First-principles data

| Compound | Symmetry | Theory | Atomic volume [Å³/atom] |
|---|---|---|---|
| Co3FeGeSi3 | R3, rhombohedral | DFT-PBEsol | 11 |